{"compound": "In2SbSe", "space_group": "P4/mmm", "system": "(110) surface, 8.9 Å film", "method": "r2SCAN+D4+SOC", "remark": "doubtful: it includes the strain energy of another functional's geometry", "surface formation energy [J/m^2]": 0.41}
{"compound": "YFe4Sn6", "space_group": "I-42m", "system": "(001) surface, slab thickness = 4.7 Å", "method": "GGA-PBEsol", "surface formation energy [J/m^2]": 1.26}
{"compound": "Ag8Sb", "space_group": "I4/mmm", "system": "(100) surface, 8.7 Å film", "method": "r2SCAN+SOC", "remark": "doubtful: it includes the strain energy of another functional's geometry", "surface formation energy [J/m^2]": 0.91}
{"compound": "MgLaNO", "space_group": "Pca21", "system": "(100) surface, slab thickness = 14.2 Å", "method": "AM05", "remark": "doubtful: it includes the strain energy of another functional's geometry", "surface formation energy [J/m^2]": 0.86}